{"compound": "SrTa2O6", "space_group": "C2/m", "method": "DFT (r2SCAN)", "ΔE (vs. P4/mmm phase) [meV/atom]": 30.97}
{"compound": "TaPt", "space_group": "P4/nmm", "method": "HSE12s", "remark": "doubtful: it includes the strain energy of another functional's geometry", "ΔE (vs. P4/mmm phase) [meV/atom]": -33.21}